When ZnSr2Te2F2 (space group P-4m2, no. 115) (+1.2% equibiaxial strain in (100)) is calculated with r2SCAN, the lowest Γ-point phonon frequency excluding acoustic modes (imaginary reported as negative) is 62.64 cm^-1, the average high-frequency dielectric constant is 5.137 and the zero-frequency electronic refractive index (directional average) is 2.267. When TiAgCuFr2Te4 (space group C222, no. 21) is calculated with HSE06, the lowest Γ-point phonon frequency excluding acoustic modes (imaginary reported as negative) is 22.44 cm^-1. When Hg3CdSTe3 (space group R3m, no. 160) is calculated with Stillinger-Weber (force field), the lowest Γ-point phonon frequency excluding acoustic modes (imaginary reported as negative) is 54.80 cm^-1. We ran MACE-MPA-0 (machine-learned potential) on Al3GaCu2 (space group P-4m2, no. 115) and found that its lowest Γ-point phonon frequency excluding acoustic modes (imaginary reported as negative) is 120.9 cm^-1.